First-principles data

With harmonic transition-state theory on optB88-vdW//rev-vdW-DF2, we obtain for the conversion of adsorbed CH₃C and adsorbed oxygen into adsorbed CH₂C and adsorbed OH on Rh(111) (remark: the same calculation in rev-vdW-DF2 missed its lab check on barriers) a log10 k_fwd (s⁻¹ per site, unit coverages) at 200 °C of -1.7, a log10 k_fwd (s⁻¹ per site, unit coverages) at 300 °C of 0.8, a log10 k_fwd (s⁻¹ per site, unit coverages) at 400 °C of 2.6 and a log10 of the site-normalized backward rate constant in s⁻¹ at unit coverages, 300 °C of 5.7.
With RPBE on rescaled r2SCAN geometries, we obtain for the complex of substitutional Ti_Al with off-centre S_Al in Al (aluminum) (Fm-3m) (108-site supercell, 2.47 Å apart, on lattice sites 2.82 Å apart, sharing 2 host neighbours, S beside 3 Al) (remark: the same calculation in r2SCAN missed its lab check on indium's pairs in Cu and Ag; takes r2SCAN's k-mesh correction, which is too large for this functional; may include binding to the vacancy beside S; the interaction reaches far, so further shells and periodic images may matter) an E_bind (> 0 attractive, < 0 repulsive) of 0.172 eV.
Calculations on Al₀.₆₇Sc₀.₃₃N (wurtzite), Gd content 12.5% of cation sites (stress-free, one quasi-random Al26Sc16Gd6N48 cell, uniform polarization reversal through the layered hexagonal structure) with r2SCAN+rVV10 (remark: 4f levels left out) yield a cell volume per cation at the saddle point of 23.85 Å3, a lattice parameter ratio c/a of the transition-state structure of 1.267 and a computed band gap Eg (at the transition state) of 1.38 eV.
Calculations on RuAl (ruthenium aluminide) (Pm-3m) (in shear on (112) along [11-1], other stresses relaxed) with DFT-PBEsol (remark: the same calculation in r2SCAN missed its lab check; in r2SCAN an instability sets in before the peak) yield a τ_ideal (true shear stress, first peak) of 20.7 GPa.
With LC-ωPBE-D3(BJ)/SMD//B3LYP-D4, we obtain for the aqueous Si-N bond-breaking etch reaction between two HF molecules and the Si(NHSiH₃)₂(OH)-NHSiH₃ cluster model of SiN_x (3 further explicit waters, etchant at 1 mol/L, its parts already together, associative path) (remark: this method missed its lab check; the change with temperature is unreliable; ωB97M-V's Si-N barriers are far below those from measured etch rates) a log10 of the Eyring rate constant per bond (s⁻¹) at 80 °C and 1 M preassociated etchant of 4.3.
With r2SCAN+rVV10, we obtain for the reaction [C5H7O2]* + Mo(cht)(CO)3 → [C5H7O2]Mo(cht)(CO)2* + CO (Mo(cht)(CO)3 = tricarbonyl(cycloheptatriene)molybdenum) at a full inhibitor layer of acetylacetone (enol) (bound by Hacac + NH2* → C5H7O2* + NH3; 3.4 per nm²), less one molecule per cell, on a-Si₃N₄ surface bearing 4.3 NH₂ groups and 4.3 NH groups per nm² (1.16 nm² cell) (remark: not checked against measurements; its edge-sharing tetrahedra may be unusually reactive; one patch of a glass that a learned potential made; the slab has a lower form) a final-state energy with products adsorbed, relative to reactants at infinite separation of 0.30 eV and a reaction energy between isolated reactants and isolated products of 0.48 eV.
Calculations on a C atom (in CH3; bonded to 3 H, and to Si of the surface) of reacted AlMe3 (split into C2H6Al (on O) and CH3 (on Si)) on dried amorphous SiO2, with strained, exposed Si and 1.4 free OH per nm² (coverage 0.69 per nm²) with PBEsol ΔSCF on r2SCAN+rVV10 geometries (remark: not checked against measurements; one small patch, and a learned potential made the glass; the surface is metastable, as it has a lower form; other products may be lower) yield a ΔEB(C 1s) relative to gaseous Me3Al (reference C bound to 3 H and Al) of 0.92 eV.
With PBE0-D3(BJ)/SMD//B3LYP-D4, we obtain for the rupture of the Ti–N linkage of Ti(OH)₃-NHTi(OH)₃, a molecular model of the oxidised titanium nitride surface, by the F⁻ anion in aqueous medium (3 further explicit waters, etchant at 1 mol/L, a path on which the metal first binds the new group) (remark: this method missed its lab check; includes the metal's uptake of water; the metal may hold too few waters; forms with a further bridge, which can be much lower, were left out) a complexation free energy at 25 °C (reactant complex minus separated reactants) of -10.9 kJ/mol, an activation free energy from the separated reactants to the first transition state (Ti–F bond formation) at 25 °C of 1.9 kJ/mol, a ΔG of the intermediate vs. separated reactants (bond intact, new ligand other than H2O on the metal, 25 °C) of -37.6 kJ/mol, a Gibbs free energy of TS2 (Ti–N bond cleavage) relative to the separated reactants at 25 °C of -16.1 kJ/mol and a Gibbs free energy of the product complex relative to the separated reactants at 25 °C of -77.7 kJ/mol.